Simulation summary

When cadmium-doped wurtzite ZnS (41.7% of cation sites) (stress-free, one quasi-random Zn28Cd20S48 cell) is calculated with r2SCAN+rVV10, the average Born effective charge of Zn perpendicular to the c axis is 1.98 e, the mean transverse (Born) effective charge Z*_T of Zn for displacement and polarization along c is 2.07 e, the average Born effective charge of Cd perpendicular to the c axis is 2.07 e, the mean transverse (Born) effective charge Z*_T of Cd for displacement and polarization along c is 2.17 e, the average Born effective charge of S perpendicular to the c axis is -2.02 e and the mean transverse (Born) effective charge Z*_T of S for displacement and polarization along c is -2.11 e.